Simulation summary

- H_i in a-In-Ga-Sn-O (In:Ga:Sn = 4:1:1), 155-atom sample no. 6: r2SCAN + transition-state theory (remark: a learned potential made the glass; not checked against measurements) hydrogen/deuterium diffusion coefficient ratio, D_H/D_D, at 100 °C 0.9, hydrogen/deuterium diffusion coefficient ratio, D_H/D_D, at 200 °C 1.0, hydrogen/deuterium diffusion coefficient ratio, D_H/D_D, at 300 °C 1.0, hydrogen/deuterium diffusion coefficient ratio, D_H/D_D, at 400 °C 1.0
- interstitial H in amorphous In-Mg oxide (In:Mg = 5:1), 145-atom sample no. 6: r2SCAN + transition-state theory (remark: a learned potential made the glass; not checked against measurements) hydrogen/deuterium diffusion coefficient ratio, D_H/D_D, at 100 °C 2.2, hydrogen/deuterium diffusion coefficient ratio, D_H/D_D, at 200 °C 1.9, hydrogen/deuterium diffusion coefficient ratio, D_H/D_D, at 300 °C 1.8, hydrogen/deuterium diffusion coefficient ratio, D_H/D_D, at 400 °C 1.6